Calculated properties

| formula | space group | theory | lowest optical phonon at the zone centre (negative if imaginary) [cm⁻¹] |
|---|---|---|---|
| LiSeAsS | Pm | HSE | 104.4 |